Compound  Space group  Case  Functional  Calculated width of the largest electronic gap close to E_F [eV]  Calculated gap between the highest occupied and lowest unoccupied levels [eV]
BaSrTiSe4  P21/m  Al substituting for Ti, 1 in 4  DFT-HSE06  2.075  0.000
Mg3Cd4S6Se  Cm  Au substituting for Cd (site 1 of 4), 1 in 8  r2SCAN+rVV10  1.567  0.127
Y2ScN3  P-3m1  La substituting for Y, 1 in 18  HLE17  0.626  0.626
In3GaSe4  R3m  neutral Se vacancy (site 3 of 4), 32-atom cell  HISS  1.044  1.044